Computed values

At the vdW-DF-cx level, zinc molybdenum oxide (I4$_{1}$/a) shows a mean electron effective mass of 0.77 electron masses.